the reaction Al(CH3CH(CH2)CH3)2(Cp)* → Al(CH3CH(CH2)CH3)(Cp)* + CH3CH(CH2)CH3* on Al/Cu-terminated η2-CuAl(001) (axes b < c < a)
functional: rev-vdW-DF2
Al-C distance in the transition state (breaking bond): 2.70 Å
magnitude of the transition state's imaginary frequency (rigid slab): 88 cm-1
net Bader charge on the adsorbate in the transition state: -0.44 e
zero-point correction to the forward barrier: 0.05 eV

elementary step Al(C2H5)3Cl(ads) + ZrCl3(ads) → Al(C2H5)2Cl(ads) + Zr(C2H5)Cl3(ads) on Al-terminated D0_23 ZrAl3(110)
functional: rev-vdW-DF2
remark: the saddle is only one stage's, and another may be higher; DFT didn't follow the whole path
Al-C distance in the transition state (breaking bond): 2.06 Å
C-Zr distance in the transition state (forming bond): 3.24 Å
magnitude of the transition state's imaginary frequency (rigid slab): 56 cm-1
net Bader charge on the adsorbate in the transition state: -1.77 e
zero-point correction to the forward barrier: 0.00 eV

elementary step Al(CH3)2Cl* → Al(CH3)Cl* + CH3* on RuAl(110) with mixed Al/Ru termination
functional: rev-vdW-DF2
remark: it probably has a faster way to split
Al-C distance in the transition state (breaking bond): 2.32 Å
magnitude of the transition state's imaginary frequency (rigid slab): 112 cm-1
net Bader charge on the adsorbate in the transition state: 0.15 e
zero-point correction to the forward barrier: -0.03 eV